DFT results

reaction ScCp2Cl* → Sc(cyclo[CCHCHCHCH])CpCl* + H* on Al/Sc-terminated Al3Sc(111) precovered with 6.9 CH3 per nm², 2.03 nm² of surface per periodic cell; optB88-vdW//rev-vdW-DF2 (remark: the same calculation in rev-vdW-DF2 missed its lab check on clean surfaces' barriers; the barrier may be far too high, as the path may not begin at the reactant's lowest pose; the surface itself rearranges; the layer rearranges into a higher form than its reference, and a lower one may exist); E_a from the adsorbed reactant 1.85 eV; TS energy vs. gas-phase reactant 0.85 eV
amorphous In-Zn-O with In:Zn = 1:5, H atom (of a hydroxyl; nearest O at 1.024 and 1.54 Å; its O has Zn at 1.99 Å (which has 4 O), Zn at 2.04 Å (4 O), Zn at 2.16 Å (5 O)) at interstitial H (charge +1; as a hydroxyl; nearest metals Zn at 2.2 Å, Zn at 2.4 Å, Zn at 2.5 Å, Zn at 2.6 Å and Zn at 3.0 Å); LAK on r2SCAN geometries (remark: such values missed their lab check, which had only other elements; a learned potential made the glass; includes a lasting rearrangement of the glass); ²H quadrupolar coupling constant (C_Q) 0.140 MHz; EFG asymmetry parameter η 0.10
cluster of 3 rhodium atoms on the tungsten (110) surface with half a monolayer of oxygen ordered (2×1) in threefold hollow sites, lowest-energy configuration found, surface reaction allowed; RPBE (remark: the same calculation in r2SCAN+rVV10 missed its lab check; it reacts with the surface, and a lower structure may well be missing); E_b/n relative to isolated adatoms (positive = attractive) 0.14 eV
amorphous In-Ga-Zn oxide (In:Ga:Zn = 2:1:1), O atom (bonded to 2 In, 1 Ga and 1 Zn; 2.37 Å from the defect) at an O vacancy holding one H (charge -1; as H on metal; the missing O was bonded to 3 In and 1 Zn; nearest metals Zn at 1.7 Å, In at 1.9 Å, In at 2.0 Å, In at 2.4 Å and Ga at 3.7 Å); HSE06 on r2SCAN geometries (remark: such values missed their lab check; a learned potential made the glass; it may ionize in a larger cell; metals trap two of the electrons, and in HSE06 such forms are almost never as stable as charge +1; the sign means little, as η is near 1); ¹⁷O quadrupolar coupling constant C_Q 3.36 MHz
α-cristobalite SiO2(101) with 4.9 single silanols per nm², gain peak (mostly the antisymmetric deformation of CH3 bonded to N; the higher in wavenumber of 2 such) in the infrared difference spectrum (after less before, reacting groups only, field normal to the surface, 20 cm-1 line width) of the step O-H* + Mo(NMe2)4 → O-Mo(NMe2)3* + HNMe2, 1.6 nm² cell; r2SCAN+rVV10 (remark: such values missed their lab check in r2SCAN+rVV10; the product may have lower forms); band position (harmonic approximation) 1504 1/cm
Ga-doped antipolar orthorhombic Pbca ZrO2 with 12.5% Ga on the cation sites and 3.12% charge-compensating O vacancies on the O sites, +2% biaxial strain relative to the polar phase's (111) plane, lowest-energy orientation for this phase, one Zr28Ga4O62 SQS cell; r2SCAN+rVV10; Bader charge of Ga (average) 1.99 e; Bader charge of Zr (average) 2.68 e; Bader charge of O (average) -1.34 e
low-density amorphous InGaZnO4 (5.24 g/cm³), O atom (bonded to 1 In, 2 Ga and 1 Zn; to 1 In and 2 Ga without the defect; 2.95 Å from the defect) at an O vacancy with one H 4.2 Å away (charge -1; as H on metal; the missing O was bonded to 2 In and 1 Zn; the metals nearest to the vacant site are In at 1.6 Å, In at 1.8 Å, Zn at 2.2 Å, Zn at 2.6 Å and In at 3.4 Å); DFT-r2SCAN (remark: such values missed their lab check; a learned potential made the glass; metals trap two of the electrons, and in HSE06 such forms are almost never as stable as charge +1); ¹⁷O quadrupolar coupling constant C_Q -3.34 MHz; EFG asymmetry parameter η 0.58
β-phase Si3N4 (0001) surface with areal densities of 6.0 NH2/nm² and 6.0 NH/nm², band of the symmetric C-H stretch of CH2 bonded to two C (one mode per cell) at the reacting site after the step N-H* + Ru(EtCp)(dmpd) → N-Ru(EtCp)* + Hdmpd (dmpd = 2,4-dimethylpentadienyl), cell covering 1.5 square nanometres; rev-vdW-DF2 (remark: such values missed their lab check in r2SCAN+rVV10; the product may have lower forms); band position (harmonic approximation) 2896 1/cm
Al2Pt (space group Fm-3m), Br_i center, Br on the Pt site with the host atom pushed off it, p(Br2) = 1 bar, assuming no compound formation; r2SCAN+rVV10 on rescaled r2SCAN geometries (remark: not checked against measurements; the lowest interstitial has a host atom off its site, which may take a high barrier to reach; in the undisturbed crystal it would dissolve less, bind to vacancies much more strongly and perhaps move faster); common logarithm of the equilibrium Br-to-host atom ratio in solid solution at 100 °C -16.5; common logarithm of the equilibrium Br-to-host atom ratio in solid solution at 400 °C -10.8; common logarithm of the equilibrium Br-to-host atom ratio in solid solution at 800 °C -8.1
an extra Rh atom in amorphous La2Si2O7, mean over cells' lowest sites; r2SCAN+rVV10 on r2SCAN geometries (remark: not checked against measurements; a learned potential made the glass); (+3/+2) triple donor level above the valence band 1.29 eV; (+2/+1) double donor level above the valence band 1.74 eV; (+1/0) donor level above the valence band 2.83 eV; acceptor ionization energy (0/-1) 3.13 eV
hydroxylated (-111)-oriented monoclinic HfO2 surface with 2.3 × 10¹⁴ terminal and 2.3 × 10¹⁴ bridging OH per cm², band of the O-H stretch of weakly hydrogen-bonded OH bonded to two Hf (one mode per cell) at the reacting site after the step O-H* + SiH3(NSi2H6) → O-SiH3* + disilazane, cell covering 1.3 square nanometres; rev-vdW-DF2 (remark: not checked against measurements; the product may have lower forms); integrated IR absorption intensity per cell, polarised along the surface normal 14 km/mol
a single W adatom on Al(111) under 3% of biaxial tension; transition-state theory on RPBE (remark: not checked against measurements; functionals disagree on its spin; the prefactor is assumed, and may be tenfold off); site-to-site jump frequency per path along the easiest direction at 25 °C 18 s⁻¹; site-to-site jump frequency per path along the easiest direction at 100 °C 4600 s⁻¹; site-to-site jump frequency per path along the easiest direction at 250 °C 2.9e+06 s⁻¹; site-to-site jump frequency per path along the easiest direction at 400 °C 1.1e+08 s⁻¹
baddeleyite (ZrO2), (Mg_Zr–F_O) defect complex, q = 0, S = 1/2, 3-fold coordinated O site with a mean Zr–O distance of 2.09 Å, approximate C1 symmetry; DFT-HSE06 (remark: this charge is never the stable one); total net spin on fluorine atoms 0.00 electrons; total net spin on magnesium atoms 0.00 electrons; total net spin on oxygen atoms 1.03 electrons; total net spin on zirconium atoms -0.03 electrons
bare (111) surface of cubic bixbyite Y2O3, Cl atom (in Cl3Hf; bonded to Hf, and to Y of the surface; one of 2 alike) of reacted HfCl4 (split into Cl3Hf (on O and Y) and Cl (on Y)), adsorbed at an areal density of 0.52/nm²; PBEsol ΔSCF on r2SCAN+rVV10 geometries (remark: not checked against measurements; other products may be lower); ΔBE(Cl 2p3/2) vs. Cl bonded to Hf in HfCl4(g) -3.25 eV
Ge(111) with a single hydrogen atom chemisorbed on each first-layer germanium atom, etch step (*Ge)GeCl3 → *GeCl + GeCl2(g) (GeCl2 leaving), computational cell spanning 1.25 nm² in the surface plane; r2SCAN+rVV10; zero point correction to the reaction barrier -0.03 eV; ΔZPE (separated products minus reactants) -0.04 eV
hydrogen-passivated silicon (001) 2×1 surface having SB steps without rebonded edge atoms, reaction SnH4(g) + H* → SnH3* + H2(g) (exchange with a surface group; the molecule's Sn atom gives one of its own H atoms to the leaving group, and takes the surface's) at a surface Si atom at a step's edge, cell cross-section 4.73 nm² parallel to the surface; r2SCAN+rVV10 (remark: not checked against measurements); adsorption energy prior to reaction, negative for binding -0.22 eV; reaction energy from separated reactants to separated products -0.33 eV; reaction energy from separated reactants to adsorbed products, before desorption -0.37 eV; product desorption energy 0.04 eV